First-principles data

When Mo (bcc) sigma-5 (310)[001] symmetric tilt boundary containing Zr (one solute per 0.78 nm² of GB, occupying the Mo site that is most compressed) is calculated with DFT-r2SCAN (remark: this method missed its lab check), the segregation energy from a substitutional site in bulk Mo (negative if bound) is 0.07 eV.